Calculated properties

rev-vdW-DF2 run on reaction MoH2Cp2* → MoHCp2* + H* on Mo(110) precovered with 11.4 O per nm², slab cell with a surface area of 1.75 nm² (remark: the layer has a lower arrangement that the search missed; the barrier may be far too high, as the path may not begin at the reactant's lowest pose; the layer rearranges into a higher form than its reference, and a lower one may exist; a lower path, on which other bonds change too, may exist) finished: TS Mo···H distance (bond cleavage) = 2.49 Å, magnitude of the imaginary frequency at the transition state in the rigid-slab approximation = 400 cm^-1, q_Bader(ads) at the TS = -0.46 e, ZPE correction to the forward barrier = -0.06 eV
rev-vdW-DF2 run on reaction MoHCp2* → MoCp2* + H* on Si-terminated Mo3Si(110) finished: TS Mo···H distance (bond cleavage) = 2.26 Å, magnitude of the imaginary frequency at the transition state in the rigid-slab approximation = 648 cm^-1, q_Bader(ads) at the TS = -0.15 e, ZPE correction to the forward barrier = -0.11 eV
rev-vdW-DF2 run on the reaction MoH2Cp2* + H* → MoHCp2* + H2* on Si-terminated hexagonal MoSi2(10-11) finished: TS Mo···H distance (bond cleavage) = 2.19 Å, length of the forming H-H bond at the TS = 0.90 Å, magnitude of the imaginary frequency at the transition state in the rigid-slab approximation = 264 cm^-1, q_Bader(ads) at the TS = 0.28 e, ZPE correction to the forward barrier = -0.01 eV
rev-vdW-DF2 run on reaction MoH2Cp2* → MoHCp2* + H* on Mo/N-terminated β-Mo2N(001) (remark: it probably has a faster way to split) finished: TS Mo···H distance (bond cleavage) = 3.07 Å, magnitude of the imaginary frequency at the transition state in the rigid-slab approximation = 260 cm^-1, q_Bader(ads) at the TS = -1.31 e, ZPE correction to the forward barrier = -0.09 eV